At the r²SCAN level, gamma''-NbNi3 in I4/mmm shows a λ⟨ω²⟩ (r2SCAN) of 95 meV², an Allen-Dynes logarithmic average frequency ωln calculated with the r2SCAN functional of 21.2 meV and a defect-free depairing current density jdp of 0.00 MA/cm².
According to r²SCAN, orthorhombic Cu3Pt4La2 in Cmce, no. 64 has a λ⟨ω²⟩ (r2SCAN) of 46 meV² and an Allen-Dynes logarithmic average frequency ωln calculated with the r2SCAN functional of 9.4 meV.
According to r²SCAN, famatinite-type Cu3SbSe4 has a λ⟨ω²⟩ (r2SCAN) of 42 meV² and an Allen-Dynes logarithmic average frequency ωln calculated with the r2SCAN functional of 11.0 meV.
According to r²SCAN, InZr2C MAX phase in P63/mmc, no. 194 has a λ⟨ω²⟩ (r2SCAN) of 183 meV² and an Allen-Dynes logarithmic average frequency ωln calculated with the r2SCAN functional of 21.4 meV.
According to r²SCAN, Sc8C2N3 in C2/m has a λ⟨ω²⟩ (r2SCAN) of 315 meV² and an Allen-Dynes logarithmic average frequency ωln calculated with the r2SCAN functional of 38.0 meV.
At the r²SCAN level, rhombohedral In3GeO6 in R-3, no. 148 shows a λ⟨ω²⟩ (r2SCAN) of 591 meV² and an electron-phonon-coupling-weighted log-average phonon energy of 34.8 meV.
At the r²SCAN level, orthorhombic NbZrB3 in Cmcm, no. 63 shows a λ⟨ω²⟩ (r2SCAN) of 467 meV² and an electron-phonon-coupling-weighted log-average phonon energy of 38.9 meV.
According to r²SCAN, anti-CdI2-type Ti2O has a λ⟨ω²⟩ (r2SCAN) of 338 meV² and an electron-phonon-coupling-weighted log-average phonon energy of 33.2 meV.
According to r²SCAN, Sc5CO5 in C2/m has a λ⟨ω²⟩ (r2SCAN) of 593 meV² and an electron-phonon-coupling-weighted log-average phonon energy of 41.9 meV.
According to r²SCAN, orthorhombic NiW3B3 in Cmcm, no. 63 has a λ⟨ω²⟩ (r2SCAN) of 498 meV² and an electron-phonon-coupling-weighted log-average phonon energy of 27.0 meV.
At the r²SCAN level, ScPt2Si in Cmcm shows a λ⟨ω²⟩ (r2SCAN) of 131 meV² and an Allen-Dynes logarithmic average frequency ωln calculated with the r2SCAN functional of 12.0 meV.
At the r²SCAN level, rock-salt HfC in Fm-3m, no. 225 shows a λ⟨ω²⟩ (r2SCAN) of 507 meV² and an Allen-Dynes logarithmic average frequency ωln calculated with the r2SCAN functional of 38.5 meV.